Calculated properties

formula  space group  functional  net magnetization [μ_B/atom]
CoPt4  I4/m  PBEsol+SOC  0.56